Calculated properties

According to PBEsol, Si: silicon with 1 Au, 2 C and 2 H added, and 2 Si removed, structure 78f5d9 has a total energy change from the initial state of -0.54 eV.
At the PBEsol level, SiO2: α-quartz with 2 O and 2 H added, structure 2579d9 shows a total energy change from the initial state of 0.36 eV.